Computed values

With DFT (LDA), we obtain for CdMnSeTe (space group Cm) an electron effective mass of 0.14 mₑ.

With DFT (LDA), we obtain for O₃PbZr (space group I4/mcm) an electron effective mass of 0.31 mₑ.

With DFT-PBEsol, we obtain for C₂InNb (space group P6₃mc) an electron effective mass of 0.48 mₑ.

With GFN1-xTB (tight binding), we obtain for GeN₄Si₂ (space group Pm) ((100) plane strained biaxially by -2%) an electron effective mass of 0.83 mₑ.

Calculations on Ba₂O₆SnTi (space group Amm2) (+1.6% axial strain in the [100] direction) with optB88-vdW yield an electron effective mass of 0.37 mₑ.

With PBE+D3, we obtain for BrIO₂Sb₂ (space group P4mm) an electron effective mass of 0.36 mₑ.

Calculations on a 2D form of I₃Sb with DFT-PBE yield an electron effective mass of 0.49 mₑ.

Calculations on GaN₅Sc₂Y₂ (space group R3m) ((0001) plane strained biaxially by -2%) with DFT-PBEsol (remark: doubtful: the gap is so narrow that the bands may be inverted) yield an electron effective mass of 0.25 mₑ.

With rev-vdW-DF2, we obtain for Mo₃O₁₂W (space group Pm) ((001) plane strained biaxially by +4.5%) an electron effective mass of 1.69 mₑ.

With DFT (r2SCAN), we obtain for GeO₄Si (space group I4₁/amd) an electron effective mass of 0.29 mₑ.

Calculations on MoTe₄W (space group C2/m) (-1.5% axial strain in the [010] direction) with rVV10 (remark: doubtful) yield an electron effective mass of 0.50 mₑ.

With DFT-PBE, we obtain for YLuO3 (space group R32) (+2% biaxial strain in the (11-20) plane) an electron effective mass of 0.41 mₑ.

With DFT-PBEsol, we obtain for Mg4Zn3O7 (space group Cm) (+3% uniaxial strain along [001], other dimensions held) an electron effective mass of 0.27 mₑ.

With DFT-PBEsol, we obtain for SnS2 (space group I-42d) an electron effective mass of 0.29 mₑ.

With DFT (r2SCAN), we obtain for MgY2O4 (space group I4/mmm) an electron effective mass of 0.52 mₑ.

With DFT-PBE, we obtain for Zn2SSe (space group P-4m2) (+0.5% biaxial strain in the (001) plane) an electron effective mass of 0.13 mₑ.